Simulation summary

At the DFT (PBEsol) level, BaHfP2 in C2/m shows a bulk modulus of 78 GPa.

According to DFT (PBEsol), the (110) face of post-perovskite CaIrO3 (12.1 Å film) has a surface energy of 1.63 J/m².

According to DFT (PBEsol), the (100) face of VRu4Ge3 in I4/mmm (4.2 Å film) has a surface energy of 1.71 J/m².

According to DFT (PBEsol), the (100) face of MnCu4S5 in I-4 (4.0 Å film) has a density of states within about 0.2 eV of the Fermi level of 0.441 states/eV per atom, a spin polarisation near the Fermi level of 23.94 % and a largest spin moment on one atom of 1.672 μB.

At the r2SCAN meta-GGA level, substitutional Mn on the Ti site in Ti2Pd2InGa in P-6m2 (1 in 12) (remark: doubtful) shows a substitution energy of 0.15 eV.

At the HSE06 hybrid DFT level, TaV5Cr2 in I4/mmm shows an energy of formation of 0.24 eV per atom.

According to r2SCAN+rVV10, CsK2OsO4 in I-4m2 (remark: doubtful: it includes the strain energy of another functional's geometry) has an energy of formation of -1.51 eV per atom.

At the rev-vdW-DF2 level, the (10-10) face of Hf6AuAs2 in P-62m (19.3 Å film) (remark: doubtful: it includes the strain energy of another functional's geometry) shows a surface energy of 1.88 J/m².

According to GW (G0W0@r2SCAN), the (100) surface of Ca2AsH in P4/nmm (8.7 Å film) has a calculated band gap of 2.85 eV.

According to r2SCAN meta-GGA, substitutional Sc on the Ti site in pyrochlore Gd2Ti2O7 (1 in 8) (remark: doubtful: it includes the strain energy of another functional's geometry) has a substitution energy of 1.77 eV.

According to DFT-LDA, Se substituting for P (site 4 of 7) in Al6BP7 in R3m (1 in 21) (remark: doubtful) has a net spin moment of the cell of 0.001 μB and a largest spin moment on one atom of 0.000 μB.

At the DFT (PBEsol) level, the (0001) surface of AcAt3 in P63/m (9.8 Å film) shows an electron affinity of 2.88 eV.

At the MACE-MPA-0 (machine-learned potential) level, AlGa5PAs2Sb3 in Cm shows a longitudinal speed of sound in a polycrystal of 4.370 km/s, a transverse speed of sound in a polycrystal of 2.436 km/s and an elastic Debye temperature of 272.4 K.

At the DFT (PBEsol) level, Co2Au10InSn3 in Cm shows a density of 15.14 g/cm³, a mean distance to the nearest neighbour of 2.758 Å, a lattice constant a of 10.64 Å, a lattice constant b of 8.928 Å, a lattice constant c of 7.737 Å and a β of the conventional cell of 130.2 °.

According to PET-OMat-S (machine-learned potential), SrMoNiP2 in I-4m2 (remark: without LO-TO splitting) has a top optical phonon of 396 cm⁻¹.

At the vdW-DF3-opt1 level, a neutral Sn antisite on the Si site (site 7 of 7) in Sn8Si7C in P1 (32-atom cell, from the pure elements) (remark: doubtful: it includes the strain energy of another functional's geometry) shows a defect formation energy of 0.24 eV.

At the HSE06 hybrid DFT level, the (010) face of Ga2AlP2Sb in Cm (4.0 Å film) shows an ionization potential of 5.88 eV.

At the DFT (PBEsol) level, Ca2LaRh in Cmcm shows an energy of formation of -0.36 eV per atom.

According to DFT (PBEsol), a neutral Si antisite on the Co site in FeCoHfSi2 in I-4m2 (25-atom cell, from the pure elements) has a defect formation energy of 1.69 eV.

According to DFT (PBEsol), Ga substituting for Zn (site 2 of 2) in MgSnZn2O4 in Cm (1 in 8) has a calculated widest gap near the Fermi level of 1.040 eV and a calculated gap between filled and empty levels of 0.000 eV.

At the DFT (PBEsol) level, substitutional Ge on the Sn site in Ba4PbSn3O12 in Im-3m (1 in 6) shows a density of states within about 0.4 eV of the Fermi level of 0.261 states/eV per atom.

At the r2SCAN+D3(BJ) level, the (001) face of TaIrSi in Pnma (7.3 Å film) shows a work function of 4.66 eV.

According to DFT (PBEsol), the (100) face of LaBi3 in I4/mmm (4.7 Å film) has a work function of 3.69 eV.

At the r2SCAN+D3(BJ) level, Zn substituting for Cu in CuIn2PSe2 in I-4m2 (1 in 5) shows a substitution energy of 0.02 eV.

According to PET-MAD-S 1.6 (machine-learned potential), a neutral Hg antisite on the Ba site in HgBa2CuO4 in P4/mmm (32-atom cell, from the pure elements) has a defect formation energy of 6.54 eV.

At the r2SCAN+D3(BJ) level, a sheet of Hf2Ta2S3Se5 in Pm (2 layers) shows a cleavage energy of 0.41 J/m².

According to r2SCAN meta-GGA, substitutional Mn on the Ta site in TaCo2Cu in Fm-3m (1 in 8) has a density of states within about 0.4 eV of the Fermi level of 0.568 states/eV per atom, a spin polarisation near the Fermi level of 5.15 %, a net spin moment of the cell of 5.39 μB and a largest spin moment on one atom of 3.299 μB.

According to r2SCAN meta-GGA, substitutional Sn on the Ga site (site 4 of 6) in Ga3AlN3As in Pm (1 in 12) has a lattice constant a of 8.263 Å, a lattice constant b of 3.302 Å, a lattice constant c of 8.330 Å, a mean distance from the doped site to its 4 nearest neighbours of 2.470 Å and a change in volume per atom of 4.607 %.

According to PET-OMAD-S (machine-learned potential), a neutral Pt vacancy in Sc3RuPt2 in P4/mmm (24-atom cell, from the pure elements) has a defect formation energy of 2.59 eV.

According to HSE06 hybrid DFT, Al4GaN3As2 in P1 has a density of 4.241 g/cm³, a mean distance to the nearest neighbour of 2.020 Å, a lattice constant a of 4.890 Å, a lattice constant b of 5.906 Å, a lattice constant c of 5.997 Å and a mean distance from Ga to its 2 nearest neighbours of 2.031 Å.

At the EV93 level, a sheet of Ti2SnPtSe8 in C2/m (2 layers) shows a calculated band gap of 0.24 eV.

According to OFR2, SrPd2As2P2 in Immm has a volume of 21.0 Å³ per atom.